First-principles data

| Compound | Symmetry | Method | Transverse acoustic velocity v_T in polycrystalline form [km/s] | Θ_D (elastic) [K] |
|---|---|---|---|---|
| Ca4Cu3NiSi8 | C2/m | PET-OMat-S (machine-learned potential) | 2.818 | 356.6 |